Simulation summary

r2SCAN+rVV10 gives PdIn2GeTe5 [P3m1] a heat of formation of -0.3 eV/atom.
r²SCAN gives CaBi [P63/mmc, hexagonal] a heat of formation of -0.9 eV/atom.
r²SCAN gives InAl3N4 [Pc, monoclinic] a heat of formation of -1.2 eV/atom.
r²SCAN gives GaSbO4 [P-421m, tetragonal] a heat of formation of -1.8 eV/atom.
r2SCAN+rVV10 predicts that ZnSnSb2 [P2/m, monoclinic] has a heat of formation of 0.0 eV/atom.
r²SCAN gives MoRu3 [P63/mmc, hexagonal] a heat of formation of -0.1 eV/atom.
r²SCAN predicts that GeRu2O6 [Pbcn, orthorhombic] has a heat of formation of -1.3 eV/atom.
r2SCAN+U gives YPtCrO5 [P212121, orthorhombic] a heat of formation of -2.3 eV/atom.
r2SCAN+rVV10 gives Be3Bi2P4 [C2/c, monoclinic] a heat of formation of -0.2 eV/atom.
r²SCAN predicts that Ti2TaN2 [Cmce, orthorhombic] has a heat of formation of -1.6 eV/atom.
r2SCAN+U+rVV10 predicts that FeNbO2F4 [Cmmm, orthorhombic] has a heat of formation of -2.7 eV/atom.
r2SCAN+rVV10 gives ZrWSe4 [P2/m] a heat of formation of -1.0 eV/atom.
r2SCAN+U predicts that AgMnSbO4F2 [P21/c, monoclinic] has a heat of formation of -1.7 eV/atom.
r2SCAN+U predicts that FeScO3 [P63/mmc, hexagonal] has a heat of formation of -2.8 eV/atom.
r²SCAN gives Na2BaSiO4 [P213, cubic] a heat of formation of -2.7 eV/atom.
In the lab, CaB6 (Pm-3m) shows a formation enthalpy of -28.6 kcal/mol (298 K). r²SCAN predicts that CaB6 [Pm-3m, cubic] has a heat of formation of -0.5 eV/atom.